DFT results

We ran GGA-PBEsol on aluminum oxide(001) in #15 (11.6 Å slab) and found that its E_surf is 1.50 J/m^2. Experimentally, Al2O3 (phase not stated) has a mean surface energy of 0.905 J/m² (face).